Computed values

crystal  case  theory  remark  result
amorphous organosilicate dielectric (SiCOH) with a CH₂ bridge fraction of 0.25 (model composition Si₃₂C₁₆O₄₈H₃₂)  reaction Si-C + H2 → Si-H + H-C of one molecule with one Si-C bond, at one 1.88 Å bond picked as typical, with the attacked Si bonded to 2 O and 2 C, and the leaving C to 2 H and 2 Si at angles of 107°, 108° and 118° to the bond  r²SCAN on r²SCAN+rVV10 geometries  the same calculation in r2SCAN+rVV10 missed its lab check on reaction energies; the glass is a bond-switching model  energy of the product minus that of the free molecule plus the empty glass 0.46 eV
reaction Si(CH3)(OCH(CH2N(CH3)2)(CH3))* → SiOCH(CH2N(CH3)2)(CH3)* + CH3* on Cu(111)  -  r²SCAN+rVV10//rev-vdW-DF2  not checked against measurements  reaction energy for separately adsorbed reactants and products 0.94 eV
dissociation of adsorbed CH₃CO into adsorbed CH₃C and O on W(110)  -  optB88-vdW//rev-vdW-DF2  not checked against measurements  reaction energy for separately adsorbed reactants and products -1.82 eV
reaction Al(MeCp)(CH3)* → Al(MeCp)* + CH3* on Al/Sc-terminated Al3Sc(111)  -  RPBE//rev-vdW-DF2  this method puts whole depositions too far uphill  reaction energy for separately adsorbed reactants and products -0.45 eV
reaction Ti(N(CH3)2)Cl* → Ti(N(CH3)2)* + Cl* on Si-terminated C49-TiSi2(021) (axes a < c < b)  -  rev-vdW-DF2  this method puts whole depositions too far uphill  reaction energy for separately adsorbed reactants and products 0.22 eV
the reaction Ta((CH3)3CN)(N(CH3)2)(NH3)* → Ta((CH3)3CN)(HN(CH3)2)(NH2)* on N-terminated ε-TaN(10-11)  -  r²SCAN+rVV10//rev-vdW-DF2  this method puts whole depositions too far uphill  reaction energy for separately adsorbed reactants and products -0.16 eV
amorphous Al₂O₃ with 7.2 OH per 100 Å² of surface  reaction OH* + PhCOOH → C7H5O2* + H2O (PhCOOH = benzoic acid), 1.11 nm² cell  HSE06-D3(BJ)//r²SCAN+rVV10  not checked against measurements; one patch of a glass that a learned potential made; other bonds change too; the slab has a lower form  energy of the separated products relative to the separated reactants -0.92 eV; energy required to desorb the gaseous product 0.32 eV
dissociation of Al(CH₃CH(CH₂)CH₃)2(acac)* into Al(CH₃CH(CH₂)CH₃)(acac)* and CH₃CH(CH₂)CH₃* on Al/Ir-terminated IrAl(110)  acac: acetylacetonate  optB88-vdW//rev-vdW-DF2  this method puts whole depositions too far uphill  reaction energy for separately adsorbed reactants and products -0.92 eV